Co(SO4)2 in P1 by r²SCAN+U -> band gap pressure coefficient -63.6 meV/GPa, calculated change in band gap per unit volumetric strain 1.95 eV, calculated V(∂E_g^dir/∂V) 2.03 eV, volume dependence of the magnetic moment, ∂ln m/∂ln V 0.05, modulus of hydrostatic compression 30.6 GPa